Compound	Space group	Functional	V/N [Å^3/atom]
BeZnCdTe3	Cc	LDA	26.8